Calculated properties

a-InZnO (In:Zn = 1:2), O atom (bonded to 2 In and 2 Zn; 2.86 Å from the defect) at an O vacancy holding one H (charge +1; as H on metal; the missing O was bonded to 2 In and 2 Zn; nearest metals Zn at 1.9 Å, In at 2.0 Å, Zn at 2.3 Å, In at 2.4 Å and Zn at 3.3 Å) / DFT (r2SCAN) (remark: not checked against measurements; a learned potential made the glass; without the cell's charged background, about 0.2 eV higher per unit of positive charge; with the core hole its sign may differ) / O 1s XPS binding energy shift (initial-state approximation) referenced to the mean of all O sites in the defect-free film: 0.14 eV / initial-state chemical shift of the O 1s XPS binding energy from the same atom's defect-free value: -0.20 eV
a-GaZnO (Ga:Zn = 1:1), O atom (bonded to 3 Ga and 1 Zn; to 3 Ga without the defect; 2.82 Å from the defect) at interstitial H (charge -1; as H on metal; nearest metals Zn at 1.6 Å, Zn at 2.2 Å, Zn at 2.4 Å, Zn at 2.8 Å and Ga at 2.8 Å) / LAK on r2SCAN geometries (remark: such values missed their lab check; a learned potential made the glass; usually not the lowest form at this charge; includes a lasting rearrangement of the glass) / ¹⁷O quadrupole coupling C_Q (eQV_zz/h): 2.82 MHz
α-cristobalite SiO2(101) with 4.9 single silanols per nm², band of the symmetric Si-C stretch of CH3 bonded to Si (mixed with the symmetric Si-O stretch of O bonded to two Si; one mode per cell) at the reacting site before the step O-SiMe3* + AlCl3 → O-AlCl2* + SiMe3Cl (earlier: SiMe3(NMe2) binds at O-H and loses NMe2 as HNMe2), 1.6 nm² cell / DFT (PBEsol) (remark: not checked against measurements; less sure, as it couples to atoms that were held; rough, from few k-points) / total in-plane IR intensity per cell (both components added): 36 km/mol
protonolysis reaction Ta(CH₃)₃ClI(g) + HI(g) → Ta(CH₃)₃I₂(g) + HCl(g) / transition-state theory with Eckart tunneling on ωB97M-V//ωB97X-D3(BJ) (remark: this method missed its lab check on rates) / log10 of the reaction efficiency k/k_coll at 100 °C in the high-pressure limit: -13.9 / log10 of the reaction efficiency k/k_coll at 200 °C in the high-pressure limit: -11.9 / log10 of the reaction efficiency k/k_coll at 300 °C in the high-pressure limit: -10.6 / log10 of the reaction efficiency k/k_coll at 400 °C in the high-pressure limit: -9.6
CH2CH2I adsorbed on Ru(0001) precovered with 11.8 F per nm², 1.02 nm² cell / rev-vdW-DF2 / total net Bader charge summed over the adsorbate atoms: 0.42 e / work function shift upon adsorption: -1.19 eV / highest-frequency harmonic mode of the adsorbate: 3091 cm^-1
hydroxylated α-Al2O3(0001), with 15.3 bridging OH per nm², reaction O-H* + O-Zn(OH)* → (O)2Zn* + H2O (condensation; following O-H* + ZnMe2 → O-ZnMe* + CH4 and then O-ZnMe* + H2O → O-Zn(OH)* + CH4; the grafted Zn is bonded to one O and two OH of the surface), 1.37 nm² cell / r2SCAN+rVV10 (remark: not checked against measurements; the path ends above the lowest product, and the step's own rise may be far lower) / overall energy barrier including desorption (largest rise from any state to a subsequent one): 2.34 eV
Si(100)-(2×1), with one OH and one H on each dimer, and every OH on the same side of the row, band of the Hf-O stretch of O bonded to Hf and Si (mixed with the motion of the slab's own bonds; Si-O stretch of O bonded to Hf and Si; one mode per cell) at the reacting site after the step O-H* + Hf(NEtMe)4 → O-Hf(NEtMe)3* + HNEtMe, 1.2 nm² cell / r2SCAN+rVV10 (remark: the product may have lower forms) / mean bond length ⟨r⟩ of the stretching bonds: 1.961 Å / Cartesian interatomic force constant along the bond: 19.3 eV/Å² / fraction of the band's vibrational character from the assigned motion: 52 %
interstitial H in a-InGaZnO₄ at a reduced density of 4.75 g/cm³, 168-atom supercell, sample 1 / HSE06 + transition-state theory with r2SCAN prefactors (remark: a learned potential made the glass; the activation energy is too high, to judge by measurements) / log10 D (cm²/s) at 100 °C, q = +1: -15.7